Simulation summary

| compound | space group | expt. | method | magnetic moment [μB/atom] |
|---|---|---|---|---|
| alpha-cobalt | P63/mmc, #194 | saturation moment per atom 1.72 μB (from saturation magnetisation) | WC | 1.58 |